r2SCAN gives AuPd$_2$Y (space group P4/mmm, no. 123) a colour CIELAB (L*) of 77, a colour CIELAB (a*) of 3, a colour CIELAB (b*) of -2 and a colour CIELAB (C*) of 4.
r2SCAN gives CaPtZn (space group P6$_3$/mmc, no. 194) a colour CIELAB (L*) of 78, a colour CIELAB (a*) of -5, a colour CIELAB (b*) of 2 and a colour CIELAB (C*) of 6.
r2SCAN predicts that La4PtS7 (space group C2/m) has a colour CIELAB (L*) of 54, a colour CIELAB (a*) of 0.00, a colour CIELAB (b*) of -7 and a colour CIELAB (C*) of 7.
r2SCAN predicts that AlSnZr$_2$ (space group P2$_1$/m, no. 11) has a colour CIELAB (L*) of 75, a colour CIELAB (a*) of 0.00, a colour CIELAB (b*) of 5 and a colour CIELAB (C*) of 5.
r2SCAN gives Mg$_3$RuY (space group P2$_1$/m, no. 11) a colour CIELAB (L*) of 81, a colour CIELAB (a*) of 1, a colour CIELAB (b*) of 1 and a colour CIELAB (C*) of 1.
r2SCAN gives Cu$_4$MoPd$_5$ (space group P4/mmm, no. 123) a colour CIELAB (L*) of 82, a colour CIELAB (a*) of 1, a colour CIELAB (b*) of 1 and a colour CIELAB (C*) of 2.
r2SCAN predicts that N$_6$Nb$_5$ (space group P6$_3$/mcm, no. 193) has a colour CIELAB (L*) of 75, a colour CIELAB (a*) of -1, a colour CIELAB (b*) of 3 and a colour CIELAB (C*) of 3.
r2SCAN gives InMgPdTi (space group P4mm, no. 99) a colour CIELAB (L*) of 77, a colour CIELAB (a*) of 3, a colour CIELAB (b*) of -3 and a colour CIELAB (C*) of 4.
r2SCAN+rVV10 gives BiNi$_2$S (space group Pmma, no. 51) a colour CIELAB (L*) of 73, a colour CIELAB (a*) of -3, a colour CIELAB (b*) of 6 and a colour CIELAB (C*) of 7.
r2SCAN gives AlY$_3$Zn$_3$ (space group C2/m, no. 12) a colour CIELAB (L*) of 77, a colour CIELAB (a*) of 2, a colour CIELAB (b*) of 9 and a colour CIELAB (C*) of 9.
r2SCAN gives Ir$_3$Sn$_4$Sr$_2$Zn (space group P-4m2, no. 115) a colour CIELAB (L*) of 79, a colour CIELAB (a*) of -6, a colour CIELAB (b*) of 6 and a colour CIELAB (C*) of 8.
r2SCAN predicts that TaW2 (space group P-3m1) has a colour CIELAB (L*) of 79, a colour CIELAB (a*) of 2, a colour CIELAB (b*) of 4 and a colour CIELAB (C*) of 4.